{"formula": "BaAgF6", "sg": "C2/m", "case": "(010) surface, 7.7 Å film", "xc": "SevenNet-0 (machine-learned potential)", "remark": "doubtful", "surface energy [J/m²]": 0.10}
{"formula": "RhRuZr4", "sg": "P4/mmm, #123", "case": "(101) slab, 15.6 Å film", "xc": "OFR2", "remark": "doubtful: it includes the strain energy of another functional's geometry", "surface energy [J/m²]": 2.04}
{"formula": "TiK2Br4I2", "sg": "C2/m, #12", "case": "(001) slab, 12.5 Å film", "xc": "HSE", "surface energy [J/m²]": 0.04}
{"formula": "Ac2CsF7", "sg": "Cmmm, #65", "case": "(100) slab, 11.6 Å film", "xc": "r²SCAN+SOC", "remark": "doubtful: it includes the strain energy of another functional's geometry", "surface energy [J/m²]": 0.40}